Computed values

At the one-shot HSE06 on r2SCAN+rVV10 orbitals and geometries level, a freestanding (-111)-oriented monoclinic Hf$_{0.5}$Zr$_{0.5}$O$_2$ (P21/c) thin film with a thickness of 6 cation layers (alternating Hf/Zr cation planes, unpassivated, 1 Zn_Hf + 1 V_O per 44 Å² surface cell, dopants in the top cation layer) (remark: not checked against measurements) shows a Zn incorporation energy (source: wurtzite ZnO, sink: monoclinic HfO$_2$) of 0.308 eV per Zn.